First-principles data

At the r2SCAN+SOC level, a phosphorus substitutional on arsenic in trigonal Sc3AsS2 (P-3m1) (1 in every 4 substituted) shows a substitution energy E_sub of -0.35 eV.
According to PBEsol, a tin substitutional on molybdenum in MAX-phase Mo2GaC (1 in every 16 substituted) has a substitution energy E_sub of 3.32 eV.
According to OFR2, a boron substitutional on copper in stannite-type Cu2CdSiTe4 (1 in every 8 substituted) (remark: doubtful: it includes the strain energy of another functional's geometry) has a substitution energy E_sub of 3.57 eV.
At the r2SCAN+rVV10 level, a carbon substitutional on nitrogen in tetragonal GaAlNP (P-4m2) (1 in every 8 substituted) shows a substitution energy E_sub of 2.52 eV.